CoMn3P4 (No. 6), (101) surface / RPBE / DFT-RPBE adsorption energy E_ads of N 0.25 eV